DFT results

Within r2SCAN, CuAu-ordered In0.5Ga0.5Sb (superlattice with 1/1 periodicity) is found to have a density of 5.560 g/cm³, a mean distance to the nearest neighbour of 2.718 Å, a lattice constant a of 4.483 Å, a lattice constant c of 6.363 Å, a mean distance from In to its 4 nearest neighbours of 2.813 Å and a mean distance from Ga to its 4 nearest neighbours of 2.686 Å.